Simulation summary

Compound  Symmetry  Theory  Energy of mixing from ZrSe2 and HfSe2 in the R-3m structure [meV/atom]
HfZr$_{3}$Se$_{8}$  R$\bar{3}$m  HSE06+D3(BJ)  0.467